Q: What does r2SCAN give for Au6 Hf1 In1 (C2/m)?
A: The volume-specific absorption cross-section σ<sub>abs</sub>/V of a small sphere in H₂O (400–700 nm) is 14 μm²/μm³ and the volume-specific absorption cross-section σ<sub>abs</sub>/V of a small sphere in H₂O (700–1350 nm) is 2.8 μm²/μm³.

Q: What does r2SCAN give for Ga1 Ir2 Mg2 (Immm)?
A: The volume-specific absorption cross-section σ<sub>abs</sub>/V of a small sphere in H₂O (400–700 nm) is 20 μm²/μm³ and the volume-specific absorption cross-section σ<sub>abs</sub>/V of a small sphere in H₂O (700–1350 nm) is 4.7 μm²/μm³.